Calculations on WMn2Zn [P4/mmm, #123] with HSE12 (remark: doubtful) yield a C44 of 92.30 GPa, a Poisson's ratio from the Hill-averaged bulk and shear moduli of 0.202, an aggregate compressional wave velocity V_P of 4.619 km s⁻¹, a transverse wave speed c_T in a polycrystalline solid of 2.822 km s⁻¹ and a θ_D from elastic constants of 370.5 K.